Simulation summary

Hf(CpH)CpCl adsorbed on Hf/N-terminated HfN(100)
functional: rev-vdW-DF2
sum of net atomic Bader charges over the adsorbate: -0.62 e
ΔΦ_ads at an area of 1.54 nm² per adsorbate: 0.21 eV
wavenumber of the stiffest harmonic adsorbate mode: 3155 cm^-1

F-covered GaAs(110) at a coverage of 4.4 F atoms/nm², starting from the clean surface, reaction F(g) → F(surface), cell area 1.35 nm²
functional: RPBE//r2SCAN+rVV10
remark: r2SCAN+rVV10 missed its lab check on metals; a rebuilt layer, which a real surface needn't reach
mean differential reaction energy over the range from zero to this coverage: -4.06 eV

CuPd [Pm3̄m], under [111] uniaxial tensile stress
functional: r2SCAN meta-GGA
remark: past the first instability in r2SCAN
lowest vibrational frequency of a small supercell strained 10% in tension (rigid translations removed, imaginary shown as negative): -0.90 THz
lowest vibrational frequency of a small supercell strained 15% in tension (rigid translations removed, imaginary shown as negative): -1.67 THz

amorphous In-Ga-Zn oxide (In:Ga:Zn = 3:1:1), In atom (bonded to 6 O; 3.69 Å from the defect) at an O vacancy with one H 2.8 Å away (charge -1; as H on metal; the missing O was bonded to 3 In; the metals nearest to the vacant site are In at 1.6 Å, In at 1.8 Å, In at 2.3 Å, In at 3.2 Å and Ga at 3.6 Å)
functional: HSE06 on r2SCAN geometries
remark: such values missed their lab check, which had only other elements; a learned potential made the glass; it may ionize in a larger cell; metals trap two of the electrons, and in HSE06 such forms are almost never as stable as charge +1
C_Q(¹¹⁵In): -289 MHz

Si, complex of a substitutional selenium impurity and a substitutional zinc impurity, charge +1, spin 1/2, about Cs symmetry, nucleus: Si with 4 Si at 2.35 to 2.37 Å, 2.35 Å from the atom with the most spin, mean of 2 alike
functional: PBEsol on HSE06 geometries
remark: probably depends on the cell's size
∫(ρ↑ − ρ↓) dV over the atom's Voronoi cell: 0.029 electrons

non-crystalline In-Zn oxide of metal composition In:Zn = 1:3, O atom (bonded to 4 Zn; 2.88 Å from the defect) at interstitial H (charge -1; as a hydroxyl; nearest metals Zn at 2.3 Å, Zn at 2.5 Å, Zn at 2.7 Å, In at 2.7 Å and In at 2.7 Å)
functional: HSE06 on r2SCAN geometries
remark: such values missed their lab check; a learned potential made the glass; it may ionize in a larger cell; metals trap two of the electrons, and in HSE06 such forms are almost never as stable as charge +1
¹⁷O quadrupole coupling C_Q (eQV_zz/h): 2.61 MHz

pristine Ru(0001), band of the antisymmetric deformation of CH3 bonded to three Ru (2 modes per cell) at the reacting site after the step InMe3 → InMe2* + Me*, simulation cell of 1.0 nm²
functional: r2SCAN+rVV10
remark: such values missed their lab check in r2SCAN+rVV10; the product may have lower forms
harmonic wave number of the lowest-energy mode in the band: 1309 cm^-1
position of the band's highest-lying mode in the harmonic approximation: 1318 cm^-1

non-crystalline InGaZnO₄ formed by cooling at 3 kelvin per picosecond, O atom (bonded to 2 In and 1 Ga; 3.35 Å from the defect) at an O vacancy with one H 2.4 Å away (charge -1; as H on metal; the missing O was bonded to 2 Ga and 1 Zn; the metals nearest to the vacant site are Zn at 1.4 Å, Ga at 1.4 Å, Ga at 2.0 Å, Zn at 3.4 Å and Zn at 3.7 Å)
functional: LAK on r2SCAN geometries
remark: such values missed their lab check; a learned potential made the glass; it may ionize in a larger cell; metals trap two of the electrons, and in HSE06 such forms are almost never as stable as charge +1
¹⁷O quadrupole coupling C_Q (eQV_zz/h): 3.23 MHz

elementary step cyclo[C(CH)CHCHCHCH]* + O* -> cyclo[C(C)CHCHCHCH]* + OH* on the Rh(100) surface
functional: RPBE//rev-vdW-DF2
remark: not checked against measurements
reaction energy relative to isolated adsorbed species, without coadsorbate interactions: -0.17 eV

Al-terminated Ni₂Al₃(101̄1) surface with adsorbed Al(N(CH₃)₂)Cl
functional: rev-vdW-DF2
nearest-neighbour distance from adsorbate Al to surface Al: 2.65 Å
smallest bond length between N of the adsorbate and Al of the surface: 1.99 Å
d(Al–N) in the adsorbate: 1.98 Å
d(C–N) in the adsorbate: 1.48 Å
d(Al–Cl) in the adsorbate: 2.15 Å

Mo3 supported on 4H-SiC(0001) with one H bonded to every surface Si atom, best structure found, including reacted configurations
functional: DFT (PBEsol)
remark: the same calculation in r2SCAN+rVV10 missed its lab check; it reacts with the surface, and a lower structure may well be missing
E_b/n relative to isolated adatoms (positive = attractive): 1.68 eV

parallel-plate capacitor of wurtzite-type Al₀.₆₇Sc₀.₃₃N(0001) with both Mo(110) plates grounded, 8 cation planes thick, ordered alloy with zigzag chains of the rarer cation, bcc Mo strained to fit the film, single domain, with Mg in place of all the outermost cations at its top interface, polarized toward the top interface
functional: LDA on r2SCAN+rVV10 geometries
remark: the same calculation in HSE06 missed its lab check; an interface reacted
electron barrier height for polarization directed away from the interface: 0.56 eV
conduction-band offset from the electrode Fermi level (P toward the interface): 0.70 eV
hole Schottky barrier height with polarization pointing away from the interface: 2.09 eV
E_F − E_V at the interface that the polarisation points towards: 1.95 eV